Computed values

Be2Zn4Se4STe (P1) by HSE06 → calculated E_g (direct) 2.722 eV
AgAsO3 (C2/m) by evGW0@r2SCAN → calculated E_g (direct) 2.203 eV
PbCd3S4 (Cm), +3% biaxial strain in the (100) plane by r2SCAN → calculated E_g (direct) 2.145 eV
TiSn2SSe5 (P3m1) by r2SCAN+rVV10 → calculated E_g (direct) 0.441 eV